Simulation summary

BH2Cl* dissociation to BHCl* + H* at the (211) surface of rhodium was studied in r2SCAN+rVV10//rev-vdW-DF2 (remark: the same calculation in rev-vdW-DF2 missed its lab check; the slab's lower magnetic state isn't used), where its transition-state energy relative to the adsorbed reactant equals 0.04 eV and its apparent activation barrier, referenced to the gas-phase reactant equals -2.87 eV.
SiH2Cl* dissociation to SiH2* + Cl* at the (0001) surface of ruthenium was studied in optB88-vdW//rev-vdW-DF2 (remark: the same calculation in rev-vdW-DF2 missed its lab check), where its transition-state energy relative to the adsorbed reactant equals 0.25 eV.
Within RPBE//rev-vdW-DF2, the reaction SiCl2* → SiCl* + Cl* on Si-terminated tetragonal MoSi2(112) is found to have a transition-state energy relative to the adsorbed reactant of 0.32 eV and an apparent activation barrier, referenced to the gas-phase reactant of -1.10 eV.
Within optB88-vdW//rev-vdW-DF2, the elementary step AlH2(N(CH3)2)* → AlH2* + N(CH3)2* over the Al/Sc-terminated Al3Sc(111) slab (remark: the same calculation in rev-vdW-DF2 missed its lab check) is found to have a transition-state energy relative to the adsorbed reactant of 0.77 eV and an apparent activation barrier, referenced to the gas-phase reactant of -1.30 eV.
Within optB88-vdW//rev-vdW-DF2, CH3OH(a) → CH2OH(a) + H(a) on the Al-terminated (100) face of RuAl (remark: the same calculation in rev-vdW-DF2 missed its lab check) is found to have a transition-state energy relative to the adsorbed reactant of 1.50 eV and an apparent activation barrier, referenced to the gas-phase reactant of 0.71 eV.
Within RPBE//rev-vdW-DF2, Br loss from SiBr4* to give SiBr3* and Br* on the Si-terminated (210) facet of TiSi (axis convention b < c < a) (remark: the saddle is mainly another motion than the bond's breaking; the reactant is unbound in this method, so this means little) is found to have a transition-state energy relative to the adsorbed reactant of 0.28 eV.
Within optB88-vdW//rev-vdW-DF2, HCOOH(ads) → HCO(ads) + OH(ads) on O-covered Mo(110), initial O coverage 10.7 atoms nm⁻² (1.12 nm² cell) (remark: the same calculation in rev-vdW-DF2 missed its lab check on clean surfaces' barriers; the layer rearranges into a lower form than its reference; the layer has a lower arrangement that the search missed; the barrier may be far too high, as the path may not begin at the reactant's lowest pose; counts from the reactant's rearranged layer; the top may be too high, as its layer is in a higher form than the reactant's) is found to have a transition-state energy relative to the adsorbed reactant of 0.85 eV.
the dissociation of (CH3)2NNH2* into N(CH3)2* and NH2* on Mo/N-terminated β-Mo2N(001) was studied in rev-vdW-DF2 (remark: this method missed its lab check), where its transition-state energy relative to the adsorbed reactant equals 0.19 eV and its apparent activation barrier, referenced to the gas-phase reactant equals -1.66 eV.
Within optB88-vdW//rev-vdW-DF2, the reaction Ti(cyclo[CCHCHCHCH])* → Ti* + cyclo[CCHCHCHCH]* on Si-terminated C49-TiSi2(021) (axes a < c < b) (remark: the same calculation in rev-vdW-DF2 missed its lab check) is found to have a transition-state energy relative to the adsorbed reactant of 2.24 eV.
cyclo[CH(SiCl)CHCHCHCH]* -> cyclo[CH(Si)CHCHCHCH]* + Cl* on Si-terminated NiSi2(111) was studied in rev-vdW-DF2 (remark: this method missed its lab check), where its transition-state energy relative to the adsorbed reactant equals 0.53 eV.
Within RPBE//rev-vdW-DF2, Al–ligand bond cleavage on Al-terminated γ-TiAl(110) (Al(N(CH3)2)2F* → Al(N(CH3)2)F* + N(CH3)2*) is found to have a transition-state energy relative to the adsorbed reactant of 0.96 eV and an apparent activation barrier, referenced to the gas-phase reactant of -0.61 eV.
the reaction Al(CH3CH(CH2)CH3)Cl* → Al(CH3CH(CH2)CH3)* + Cl* on Al-terminated θ-CuAl2(001) was studied in optB88-vdW//rev-vdW-DF2 (remark: the same calculation in rev-vdW-DF2 missed its lab check), where its transition-state energy relative to the adsorbed reactant equals 0.50 eV.